Calculated properties

DFT (PBEsol) gives a neutral Al vacancy in LaAlGe [P-6m2] (24 atoms per supercell) a mean outward shift of the defect site's first shell of neighbours of -0.118 Å and a largest shift of a host atom of 0.118 Å.
DFT (PBEsol) predicts that a neutral Hg vacancy (site 1 of 2) in CdHg$_2$Zn$_2$Te$_5$ [Cm] (30 atoms per supercell) has a mean outward shift of the defect site's first shell of neighbours of -0.310 Å and a largest shift of a host atom of 0.346 Å.